Within DFT (PBEsol), the (11-20) surface of AlInCO in P3m1 (3.5 Å film) is found to have an ionisation energy of 5.4 eV.

The (001) surface of Cs3HF2 in Immm (6.4 Å film) was studied in DFT (PBEsol), where its ionisation energy equals 3.6 eV.